Q: What does PET-OMat-S (machine-learned potential) give for Sn$_2$Pd$_{10}$Te$_3$Se in Amm2, no. 38 (remark: doubtful: it includes the strain energy of another functional's geometry)?
A: The formation energy is -0.4 eV per atom.